Computed values

r²SCAN with HSE06 band edges run on baddeleyite (ZrO2), Ru(Zr) defect, growth conditions chosen to minimise the dopant's formation energy, chemical potentials of 0 eV (Ru) and -7.65 eV (Zr) referenced to the elements (remark: not checked against measurements) finished: formation energy in the +4 charge state with the Fermi level at the valence band maximum = -1.99 eV, formation energy in the +2 charge state with the Fermi level at the valence band maximum = -1.56 eV, formation energy in the +1 charge state with the Fermi level at the valence band maximum = -0.72 eV, formation energy in the 0 charge state with the Fermi level at the valence band maximum = 1.45 eV, formation energy in the -1 charge state with the Fermi level at the valence band maximum = 4.33 eV, formation energy in the -2 charge state with the Fermi level at the valence band maximum = 8.27 eV